Simulation summary

Formula; Space group; Functional; Result
AgPdF5; Immm, no. 71; DFT (r2SCAN); "magnetic moment at the Ag site 0.26 μ_B; magnetic moment at the Pd site -0.06 μ_B"
BiHg2I2; P-1, no. 2; r²SCAN+rVV10; "closest Bi–Hg contact distance 2.78 Å; closest Hg–I contact distance 2.79 Å"
C16H13NO3S2; P21, no. 4; r²SCAN+rVV10; hole effective mass along the b axis 1.8 m_0
Cu2HfTeSe2; C2/m, no. 12; DFT (r2SCAN); "electron occupation of the 3d subshell per copper atom 9.7; occupied Cu 3d band centre relative to the VBM -2.90 eV; electron occupation of the 5d subshell per hafnium atom 2.9; electron occupation of the 5s subshell per tellurium atom 1.7; occupied Te 5s band centre relative to the VBM -12.18 eV; electron occupation of the 5p subshell per tellurium atom 4.6"
TaV2Se4S2; P3m1, no. 156; r²SCAN+rVV10; DOS(EF) (with SOC) 0.25 per eV per atom
Sc2TaIr9; P4/mmm, no. 123; DFT (r2SCAN); product of resistivity and electron mean free path along the least favourable axis 10.5 ×10⁻¹⁶ Ω m²
copper antimony disulfide; Cc, no. 9; DFT (r2SCAN); effective mass of electrons 0.83 m_0
tristrontium magnesium disilicate; P-3m1, no. 164; r²SCAN + spin-orbit coupling; "spin splitting ΔEVB 0.00 meV; valence-band spin-splitting constant 0.00 eV Å; spin-orbit-induced spin splitting in the conduction band 0.00 meV; conduction-band spin-splitting coefficient α 0.00 eV Å"